Calculated properties

Formula & Case & Method & Remark & Result \\
\hline
gaseous MoOCl(NEt2) & name: chloro(diethylamido)oxomolybdenum & B2GP-PLYP-D3(BJ)//ωB97X-D3(BJ) & not checked against measurements; a ground state's spin is unsure; spin-contaminated & adiabatic ionization energy 7.28 eV \\
gaseous Rh(C2H4)(CO) & name: carbonyl(ethylene)rhodium & CCSD(T)//ωB97X-D3(BJ) & not checked against measurements; a ground state's spin is unsure & adiabatic ionization energy 7.20 eV \\
gaseous TaCl5(CO) & name: carbonylpentachlorotantalum & ωB97M-V//ωB97X-D3(BJ) & not checked against measurements & adiabatic ionization energy 10.08 eV; vertical EA 2.41 eV; adiabatic electron affinity 2.90 eV; anion vertical electron detachment energy (VEDE) 3.43 eV \\
gaseous (SiF3)2O & name: hexafluorodisiloxane & r²SCAN-D4//ωB97X-D3(BJ) & - & adiabatic ionization energy 12.89 eV \\
gaseous RuH & name: ruthenium monohydride & r²SCAN-D4//ωB97X-D3(BJ) & not checked against measurements; a ground state's spin is unsure & adiabatic ionization energy 8.33 eV \\
gaseous Mn(MeCp)(CO)2 & name: dicarbonyl(methylcyclopentadienyl)manganese & r²SCAN-D4//ωB97X-D3(BJ) & a ground state's spin is unsure & adiabatic ionization energy 7.01 eV \\
gaseous SnCl3(NSi2H6) & name: trichloro(disilylamido)tin & B2GP-PLYP-D3(BJ)//ωB97X-D3(BJ) & not checked against measurements; the ion is at best metastable & adiabatic ionization energy 9.39 eV \\
gaseous WFCl2 & name: dichlorofluorotungsten & r²SCAN-D4//ωB97X-D3(BJ) & not checked against measurements; a ground state's spin is unsure & adiabatic ionization energy 8.13 eV; adiabatic electron affinity 1.42 eV; anion vertical electron detachment energy (VEDE) 2.37 eV \\
gaseous H11Si6 (SMILES [SiH]1[SiH2][SiH2][SiH2][SiH2][SiH2]1) & - & ωB97M-V//ωB97X-D3(BJ) & not checked against measurements & adiabatic ionization energy 6.40 eV \\
gaseous OsOCl & name: chlorooxoosmium & B2GP-PLYP-D3(BJ)//ωB97X-D3(BJ) & not checked against measurements; a ground state's spin is unsure & adiabatic ionization energy 9.39 eV \\
gaseous TiF3Cl & name: chlorotrifluorotitanium & CCSD(T)//ωB97X-D3(BJ) & not checked against measurements & adiabatic ionization energy 12.10 eV; vertical EA 1.20 eV; adiabatic electron affinity 2.05 eV \\
gaseous PMe(NEt2) & name: (diethylamido)(methyl)phosphorus & ωB97M-V//ωB97X-D3(BJ) & not checked against measurements & adiabatic ionization energy 5.98 eV \\